formula & space group & case & experimental value & theory & remark & computed E_g [eV] \\
\hline
MgZnS2 & R3m & - & - & optB88-vdW & - & 2.4 \\
YOI & P4/nmm, #129 & freestanding sheet, 1L & - & HSE06@PBE & - & 4.7 \\
ordered W0.5Mo0.5Si2 & Cmme, #67 & (110) face, 5.9 Å slab & - & rSCAN & - & 0.0 \\
GeSi2 & C2/m, #12 & - & - & HSE06@PBE & - & 1.1 \\
rhombohedral GeSe & R3m & (11-20) surface, 15.7 Å film & bulk GeSe (orthorhombic): band gap = 1.2 eV (approximate value) & HSE06@PBE & - & 0.9 \\
CsRbTeBr6 & F-43m & - & - & HSE06@PBE & - & 2.8 \\
CrB-type BaPb & - & (001) face, 14.4 Å slab & - & RPBE+D3 & - & 0.0 \\
MgCdZn2S4 & P3m1 & (11-20) surface, 9.8 Å film & - & DFT (PBEsol) & - & 2.4 \\
Ba2HfO4 & I4/mmm & (001) surface, 6.8 Å film & - & HSE06@PBE & - & 3.9 \\
corundum-type In2O3 & R-3c, #167 & (0001) face, 4.8 Å slab & bulk In2O3 (corundum (α), R-3c): optical gap = 3.7 eV & DFT-LDA & - & 1.3 \\
1T-Li2MnO2 & - & - & - & DFT (PBE) & - & 1.0 \\
PtCu & R-3m, #166 & - & - & DFT (PBE) & - & 0.0 \\
ordered Sc0.5Al0.5N & Pmn21, #31 & - & - & GW (G0W0 from PBE) & - & 3.7 \\
HfZrVTe6 & Cm & - & - & PBE+D3(BJ) & - & 0.0 \\
LaFeSi & - & thin film exposing the (100) face, ~8 Å thick, indexed on the ordered crystal's axes & - & optB88-vdW & - & 0.0 \\
LaGaAl & - & (100) film, about 13 Å thick (on the ordered crystal's own axes), with In for the outermost Al & - & vdW-DF-C09 & - & 0.0 \\
CdHgSeTe & R3m, #160 & (11-20) face, 8.9 Å slab & - & DFT (PBE) & - & 1.0 \\
ordered SnS1.5Se0.5 & Cm, #8 & freestanding sheet, 1L & - & LDA (VWN) & - & 0.9 \\
TiSnS4 & Imma & (110) surface, 5.0 Å film & - & hybrid DFT (HSE06) & - & 1.6 \\
BiSb & R3m, #160 & (11-20) face, 11.2 Å slab & - & PBE0@PBE & doubtful: the step to a band edge, which was taken from another method's bands, may not hold here & 0.8 \\
In2ScAlN4 & Cm, #8 & - & - & DFT (r2SCAN) & - & 1.5 \\
tellurantimony (Sb2Te3) & - & freestanding sheet, thickness of 2 layers & bulk Sb2Te3 (R-3m): band gap = 0.3 eV (300 K) & HSEsol & - & 0.7 \\
LiAlF4 & - & thin film exposing the (110) face, thickness ~9 Å, Cl replacing the outermost F atoms & - & HSE06@PBE & - & 6.8 \\
HfSi & - & thin film exposing the (100) face, thickness ~14 Å, Zr replacing the outermost Hf atoms & - & optB88-vdW & - & 0.0 \\